crystal & method & remark & reaction barrier referenced to the separately adsorbed reactants [eV] \\
\hline
reaction NbI* + H* → Nb* + HI* on Si-terminated NbSi$_{2}$(10-12) & r2SCAN+rVV10//rev-vdW-DF2 & the same calculation in rev-vdW-DF2 missed its lab check & 2.72 \\